DFT results

Si [Fd3̄m, No. 227], germanium interstitial at the 90° Shockley partial, Burgers vector 1/6⟨112⟩, line along ⟨110⟩, glide plane (111), core structure: glide set, with the double-period reconstruction, one defect per 15.4 Å of line by DFT-r2SCAN (remark: this method missed its lab check; the core shifts or is rebuilt, so it depends on the defects' spacing) → binding energy to the dislocation (positive = attractive) at a Fermi level 0.07 eV above the VBM 1.73 eV, binding energy to the dislocation (positive = attractive) at a Fermi level 0.59 eV above the VBM 2.26 eV
SiC [F4̄3m, No. 216], O_C at the C core of the 30° Shockley partial dislocation, Burgers vector 1/6⟨112⟩, line along ⟨110⟩, glide plane (111), core structure: glide set, with its core atoms paired along the line, one defect per 12.3 Å of line by DFT-r2SCAN (remark: this method missed its lab check in Si) → Eb to the dislocation (Eb > 0 attractive), EF at midgap, q_core = +1, q_bulk = +2 2.95 eV, segregation energy to the dislocation for charge state +1, sign chosen so that positive means attraction 3.52 eV, segregation energy to the dislocation for charge state 0, sign chosen so that positive means attraction 4.22 eV